Calculated properties

## the aqueous cleavage of the Si-F bond of Si(OSiH3)3-F (a cluster model of fluorinated SiO2) by NH3, 3 further explicit waters, etchant at 1 mol/L, associative path
r2SCAN-D4/SMD//B3LYP-D4 results
remark: this method missed its lab check
activation free energy at 25 °C (largest rise from the reactants or any earlier minimum): 86.4 kJ/mol
per-bond log10 TST rate (rate in s⁻¹) for 1 M etchant at T = 25 °C: -2.3

## bond-cleaving attack of HF, accompanied by AcOH, on the Si–N bond of the Si3N4 cluster model Si(OH)3-NH2 in water, 3 further explicit waters, etchant at 1 mol/L, its parts already together, associative path
ωB97M-V/SMD//B3LYP-D4 results
remark: this method missed its lab check; ωB97M-V's Si-N barriers are far below those from measured etch rates
activation free energy at 25 °C (largest rise from the reactants or any earlier minimum): 13.6 kJ/mol
decadic logarithm of the Eyring–Polanyi rate per bond in s⁻¹ at 25 °C with the pre-formed etchant complex at 1 mol dm⁻³: 10.4

## HF-assisted hydrolysis of the Si-Cl bond of SiH2(SiH3)-Cl (cluster model of halogen-etched Si) in water, 3 further explicit waters, etchant at 1 mol/L, associative path
ωB97M-V/C-PCM//B3LYP-D4 results
remark: this method missed its lab check; rough, as its top isn't a saddle
activation free energy at 25 °C (largest rise from the reactants or any earlier minimum): 40.0 kJ/mol
per-bond log10 TST rate (rate in s⁻¹) for 1 M etchant at T = 25 °C: 5.8

## the aqueous cleavage of the Ge-Ge bond of GeH2(GeH3)-GeH3 (a cluster model of germanium) by water, 3 further explicit waters, in pure water, an alternative to the lowest path found, direct path with no adduct
DLPNO-CCSD(T)/CBS//B3LYP-D4 plus ωB97M-V/SMD solvation results
remark: this method missed its lab check; the vibrations don't confirm a saddle; ωB97M-V's barriers for Ge and SiGe are far above those from measured etch rates
activation free energy at 25 °C (largest rise from the reactants or any earlier minimum): 195.2 kJ/mol

## reaction in which aqueous peracetic acid oxidizes the germanium–hydrogen bond of the Ge(SiH3)2(OH)-H cluster model for SiGe, 3 further explicit waters, etchant at 1 mol/L, one-step oxidation
r2SCAN-D4/SMD//B3LYP-D4 results
remark: this method missed its lab check; B3LYP-D4 and ωB97M-V disagree, so the saddle may be misplaced; ωB97M-V's barriers for Ge and SiGe are far above those from measured etch rates
activation free energy at 25 °C (largest rise from the reactants or any earlier minimum): 60.5 kJ/mol
per-bond log10 TST rate (rate in s⁻¹) for 1 M etchant at T = 25 °C: 2.2

## breaking of the Si–O bond by aqueous HF in a Si(NH2)2(OH)-OSiH3 cluster representing silicon oxynitride, 3 further explicit waters, etchant at 1 mol/L, associative path
LC-ωPBE-D3(BJ)/SMD//B3LYP-D4 results
remark: this method missed its lab check; probably overstates the barrier, as another protonated group would leave first
activation free energy at 25 °C (largest rise from the reactants or any earlier minimum): 75.2 kJ/mol
per-bond log10 TST rate (rate in s⁻¹) for 1 M etchant at T = 25 °C: -0.4

## the aqueous cleavage of the Ge-H bond of GeH(GeH3)2-H (a cluster model of germanium) by HO2⁻ (keeping its O-O bond), 3 further explicit waters, etchant at 1 mol/L, an alternative to the lowest path found, direct path with no adduct
PBE0-D3(BJ)/SMD//B3LYP-D4 results
remark: this method missed its lab check; ωB97M-V's barriers for Ge and SiGe are far above those from measured etch rates
activation free energy at 25 °C (largest rise from the reactants or any earlier minimum): 126.3 kJ/mol

## hydrolysis of the Si–O bond in the SiO2 cluster model Si(OH)3-OSiH3 by H2O in aqueous solution, 3 further explicit waters, in pure water, associative path
ωB97M-V/C-PCM//B3LYP-D4 results
remark: this method missed its lab check
activation free energy at 25 °C (largest rise from the reactants or any earlier minimum): 92.6 kJ/mol
log₁₀(k_TST/s⁻¹) per bond (pure H₂O, 25 °C): -3.4

## H3PO4-induced splitting of the Si–N bond in a water-solvated silicon nitride cluster (Si(OH)3-NH2), 4 further explicit waters, etchant at 1 mol/L, associative path
r2SCAN-D4/SMD//B3LYP-D4 results
remark: this method missed its lab check; ωB97M-V's Si-N barriers are far below those from measured etch rates
activation free energy at 25 °C (largest rise from the reactants or any earlier minimum): 21.5 kJ/mol
per-bond log10 TST rate (rate in s⁻¹) for 1 M etchant at T = 25 °C: 9.0

## aqueous cleavage of the Si-C bond of Si(OH)3-CH=CH2 (a cluster model of a low-k film, as made or after a plasma) by acid hydrolysis with H3O⁺, 3 further explicit waters, etchant at 1 mol/L, direct path with no adduct
ωB97M-V/C-PCM//B3LYP-D4 results
remark: this method missed its lab check; probably too high, as the hydronium must stay beside the bond
activation free energy at 25 °C (largest rise from the reactants or any earlier minimum): 136.9 kJ/mol
per-bond log10 TST rate (rate in s⁻¹) for 1 M etchant at T = 25 °C: -11.2

## the aqueous cleavage of the Ge-O bond of Ge(OH)3-OSiH3 (a cluster model of SiGe's oxide) by HF with H3O⁺, 3 further explicit waters, etchant at 1 mol/L, its parts already together, associative path
ωB97M-V/SMD//B3LYP-D4 results
remark: this method missed its lab check
activation free energy at 25 °C (largest rise from the reactants or any earlier minimum): 38.5 kJ/mol
decadic logarithm of the Eyring–Polanyi rate per bond in s⁻¹ at 25 °C with the pre-formed etchant complex at 1 mol dm⁻³: 6.0

## the aqueous cleavage of the Ge-Ge bond of GeH2(GeH3)-GeH3 (a cluster model of germanium) by H2F3⁻, 3 further explicit waters, etchant at 1 mol/L, direct path with no adduct
ωB97M-V/C-PCM//B3LYP-D4 results
remark: this method missed its lab check; ωB97M-V's barriers for Ge and SiGe are far above those from measured etch rates
activation free energy at 25 °C (largest rise from the reactants or any earlier minimum): 167.5 kJ/mol
per-bond log10 TST rate (rate in s⁻¹) for 1 M etchant at T = 25 °C: -16.6

## the aqueous cleavage of the Si-O bond of Si(OH)3-OAs(OH)2 (a cluster model of arsenic-doped oxide) by HF2⁻, 3 further explicit waters, etchant at 1 mol/L, associative path
r2SCAN-D4/SMD//B3LYP-D4 results
remark: this method missed its lab check
activation free energy at 25 °C (largest rise from the reactants or any earlier minimum): 39.9 kJ/mol
per-bond log10 TST rate (rate in s⁻¹) for 1 M etchant at T = 25 °C: 5.8

## the aqueous cleavage of the Si-N bond of Si(OH)2-NH in the ring Si(OH)2NH(SiH2NH) (a cluster model of silicon nitride) by H3PO4, 3 further explicit waters, etchant at 1 mol/L, associative path
PBE0-D3(BJ)/SMD//B3LYP-D4 results
remark: this method missed its lab check; rough, as its top isn't a saddle; ωB97M-V's Si-N barriers are far below those from measured etch rates
activation free energy at 25 °C (largest rise from the reactants or any earlier minimum): 8.7 kJ/mol
per-bond log10 TST rate (rate in s⁻¹) for 1 M etchant at T = 25 °C: 11.3

## hydrolysis of the Ge–O bond in the GeO2 cluster model GeCl2(OH)-OGeH3 by H2O in aqueous solution, 3 further explicit waters, in pure water, associative path
ωB97M-V/SMD//B3LYP-D4 results
remark: this method missed its lab check
activation free energy at 25 °C (largest rise from the reactants or any earlier minimum): 29.4 kJ/mol
log₁₀(k_TST/s⁻¹) per bond (pure H₂O, 25 °C): 7.6

## hydrolytic cleavage of Ge–H by liquid water in the GeH2(SiH3)–H cluster representing SiGe, 3 further explicit waters, in pure water, direct path with no adduct
LC-ωPBE-D3(BJ)/SMD//B3LYP-D4 results
remark: this method missed its lab check; ωB97M-V's barriers for Ge and SiGe are far above those from measured etch rates
activation free energy at 25 °C (largest rise from the reactants or any earlier minimum): 189.5 kJ/mol
log₁₀(k_TST/s⁻¹) per bond (pure H₂O, 25 °C): -20.4

## Si-C cleavage by HF2⁻(aq) in Si(OH)3-C(SiH3)3 (cluster model for SiC or SiCO), 3 further explicit waters, etchant at 1 mol/L, an alternative to the lowest path found, associative path
ωB97M-V/C-PCM//B3LYP-D4 results
remark: this method missed its lab check
activation free energy at 25 °C (largest rise from the reactants or any earlier minimum): 84.3 kJ/mol

## cleavage of the Si–Si bond in the Si cluster model Si(OH)3-SiH3 by HF in water, 1 further explicit water, etchant at 1 mol/L, associative path
DLPNO-CCSD(T)/CBS//B3LYP-D4 plus ωB97M-V/SMD solvation results
remark: this method missed its lab check
activation free energy at 25 °C (largest rise from the reactants or any earlier minimum): 106.2 kJ/mol
per-bond log10 TST rate (rate in s⁻¹) for 1 M etchant at T = 25 °C: -5.8

## reaction of HF(aq) with the silicon nitride model cage Si4(NH)6 that breaks the Si–N bond of Si(OH)-NH at one corner (remaining corners terminated with H), 3 further explicit waters, etchant at 1 mol/L, an alternative to the lowest path found, associative path
LC-ωPBE-D3(BJ)/SMD//B3LYP-D4 results
remark: this method missed its lab check; ωB97M-V's Si-N barriers are far below those from measured etch rates
activation free energy at 25 °C (largest rise from the reactants or any earlier minimum): 56.6 kJ/mol

## aqueous cleavage of the Si-N bond of SiF3-N(SiH3)2 (a cluster model of silicon nitride) by water (helped by NH4⁺), 3 further explicit waters, etchant at 1 mol/L, an alternative to the lowest path found, associative path
PBE0-D3(BJ)/SMD//B3LYP-D4 results
remark: this method missed its lab check; ωB97M-V's Si-N barriers are far below those from measured etch rates
activation free energy at 25 °C (largest rise from the reactants or any earlier minimum): 45.2 kJ/mol

## H3O⁺-mediated acid hydrolysis of Si(OH)F2-F at the silicon–fluorine bond in aqueous media, 3 further explicit waters, etchant at 1 mol/L, associative path
DLPNO-CCSD(T)/CBS//B3LYP-D4 plus ωB97M-V/SMD solvation results
remark: this method missed its lab check; probably too high, as the hydronium must stay beside the bond
activation free energy at 25 °C (largest rise from the reactants or any earlier minimum): 90.6 kJ/mol
per-bond log10 TST rate (rate in s⁻¹) for 1 M etchant at T = 25 °C: -3.1

## aqueous-phase Si–Cl hydrolysis of Si(OH)3-Cl by H2O, 3 further explicit waters, in pure water, an alternative to the lowest path found, direct path with no adduct
PBE0-D3(BJ)/SMD//B3LYP-D4 results
remark: this method missed its lab check
activation free energy at 25 °C (largest rise from the reactants or any earlier minimum): 46.2 kJ/mol

## the aqueous cleavage of the Si-O bond of Si(CH3)3-OSiH3 (a cluster model of a low-k organosilicate) by acid hydrolysis with H3O⁺, 3 further explicit waters, etchant at 1 mol/L, direct path with no adduct
r2SCAN-D4/SMD//B3LYP-D4 results
remark: this method missed its lab check; probably too high, as the hydronium must stay beside the bond
activation free energy at 25 °C (largest rise from the reactants or any earlier minimum): 101.2 kJ/mol
per-bond log10 TST rate (rate in s⁻¹) for 1 M etchant at T = 25 °C: -4.9

## the aqueous oxidation of the Si-H bond of Si(GeH3)(SiH3)2-H (a cluster model of SiGe) by peracetic acid, 3 further explicit waters, etchant at 1 mol/L, one-step oxidation
LC-ωPBE-D3(BJ)/SMD//B3LYP-D4 results
remark: this method missed its lab check; B3LYP-D4 and ωB97M-V disagree, so the saddle may be misplaced
activation free energy at 25 °C (largest rise from the reactants or any earlier minimum): 163.0 kJ/mol
per-bond log10 TST rate (rate in s⁻¹) for 1 M etchant at T = 25 °C: -15.8

## aqueous silicon–hydrogen bond oxidation in the Si(GeH3)F2–H cluster model of SiGe with HO2⁻ as the oxidizing agent, 3 further explicit waters, etchant at 1 mol/L, an alternative to the lowest path found, multistep oxidation
LC-ωPBE-D3(BJ)/SMD//B3LYP-D4 results
remark: this method missed its lab check; rough, as a constrained structure stands in for a saddle
activation free energy at 25 °C (largest rise from the reactants or any earlier minimum): 90.9 kJ/mol

## the aqueous oxidation of the Si-As bond of Si(OH)3-AsH2 (a cluster model of arsenic-doped silicon) by peracetic acid, 3 further explicit waters, etchant at 1 mol/L, an alternative to the lowest path found, multistep oxidation
ωB97M-V/C-PCM//B3LYP-D4 results
remark: this method missed its lab check
activation free energy at 25 °C (largest rise from the reactants or any earlier minimum): 90.0 kJ/mol

## hydrolytic cleavage of Si–H by liquid water in the Si(GeH3)2(SiH3)–H cluster representing SiGe, 3 further explicit waters, in pure water, associative path
ωB97M-V/C-PCM//B3LYP-D4 results
remark: this method missed its lab check
activation free energy at 25 °C (largest rise from the reactants or any earlier minimum): 150.9 kJ/mol
log₁₀(k_TST/s⁻¹) per bond (pure H₂O, 25 °C): -13.6

## scission of the Si-N bond of SiF3-N(SiH3)2 (a Si3N4 model cluster) by HF2⁻ in aqueous solution, 3 further explicit waters, etchant at 1 mol/L, associative path
r2SCAN-D4/SMD//B3LYP-D4 results
remark: this method missed its lab check; ωB97M-V's Si-N barriers are far below those from measured etch rates
activation free energy at 25 °C (largest rise from the reactants or any earlier minimum): 25.4 kJ/mol
per-bond log10 TST rate (rate in s⁻¹) for 1 M etchant at T = 25 °C: 8.4

## reaction of Si(NH2)2F-NHSiH3 (SiN cluster model) with liquid water to break the Si-N bond, 4 further explicit waters, in pure water, an alternative to the lowest path found, associative path
r2SCAN-D4/SMD//B3LYP-D4 results
remark: this method missed its lab check; ωB97M-V's Si-N barriers are far below those from measured etch rates
activation free energy at 25 °C (largest rise from the reactants or any earlier minimum): 42.8 kJ/mol

## breaking of a residual Si–Cl bond in SiO2 (modeled as a Si(OSiH3)3-Cl cluster) by OH⁻ in water, 3 further explicit waters, etchant at 1 mol/L, direct path with no adduct
LC-ωPBE-D3(BJ)/SMD//B3LYP-D4 results
remark: this method missed its lab check
activation free energy at 25 °C (largest rise from the reactants or any earlier minimum): 52.7 kJ/mol
per-bond log10 TST rate (rate in s⁻¹) for 1 M etchant at T = 25 °C: 3.6

## aqueous cleavage of the P-O bond of PO(OH)2-OSi(OH)3 (a cluster model of phosphosilicate glass) by HF with H3O⁺, 3 further explicit waters, etchant at 1 mol/L, its parts already together, associative path
LC-ωPBE-D3(BJ)/SMD//B3LYP-D4 results
remark: this method missed its lab check
activation free energy at 25 °C (largest rise from the reactants or any earlier minimum): 101.1 kJ/mol
decadic logarithm of the Eyring–Polanyi rate per bond in s⁻¹ at 25 °C with the pre-formed etchant complex at 1 mol dm⁻³: -4.9

## Si-C bond scission in Si(OH)3-CH3 (low-k SiCOH cluster model) by aqueous F⁻ in the presence of NH4⁺, 3 further explicit waters, etchant at 1 mol/L, its parts already together, associative path
LC-ωPBE-D3(BJ)/SMD//B3LYP-D4 results
remark: this method missed its lab check
activation free energy at 25 °C (largest rise from the reactants or any earlier minimum): 175.5 kJ/mol
decadic logarithm of the Eyring–Polanyi rate per bond in s⁻¹ at 25 °C with the pre-formed etchant complex at 1 mol dm⁻³: -18.0